DFT results

formula & space group & system & method & remark & formation energy [eV/atom] \\
\hline
trigonal ordered ZnTe₀.₅Se₀.₅ & P3m1 & - & PBE+D3 & - & -0.55 \\
orthorhombic CoPtPdNi & Pmmm & - & PET-OMat-S (machine-learned potential) & - & -0.02 \\
trigonal ordered Sc₀.₅In₀.₅N & P3m1 & m/n superlattice, m = 2, n = 2 & PBE & doubtful: it includes the strain energy of another functional's geometry & -0.82 \\
tetragonal ThSiTe & I4/mmm & - & PBEsol & - & -0.92 \\
Ga4P3As & Amm2 & - & PET-OMat-S (machine-learned potential) & - & -0.39 \\
monoclinic HfTiZr₂N₄ & P2/m & m/n superlattice, m = 2, n = 2 & PET-OMat-S (machine-learned potential) & - & -1.78 \\
monoclinic Ge₄S₂TeSe & Pm & m/n superlattice, m = 2, n = 2 & PBEsol & - & -0.22 \\
monoclinic LaScNb₂O₈ & Cm & - & PBEsol & - & -3.09 \\
hexagonal Mn₃Cu₃Sn₂ & P6̄m2 & m/n superlattice, m = 1, n = 1 & PBE & - & 0.11 \\
trigonal Sn₂SSeTe₂ & P3m1 & - & PBE+D3(BJ) & - & -0.23 \\
orthorhombic FeNiB₂ & Amm2 & - & LDA & - & -0.43 \\
trigonal VCrMo₂N₄ & P3̄m1 & m/n superlattice, m = 1, n = 1 & PBE & doubtful & -0.61 \\